hybrid DFT (HSE06) run on Cr2GaRbO8 in C2/m, no. 12, Cr-on-Ga antisite defect (remark: further charges may be stable) finished: transition level above valence band (+1/0) = 1.08 eV, transition level below conduction band (+1/0) = 2.68 eV, transition level above valence band (0/-1) = 3.74 eV, transition level below conduction band (0/-1) = 0.02 eV
r²SCAN with HSE06 band edges run on La2Si2O7 in C2/m, no. 12, N dopant on an O site, 2c site (0, 0, 0.5) finished: transition level above valence band (+1/0) = 1.19 eV, transition level below conduction band (+1/0) = 5.03 eV, transition level above valence band (0/-1) = 2.38 eV, transition level below conduction band (0/-1) = 3.84 eV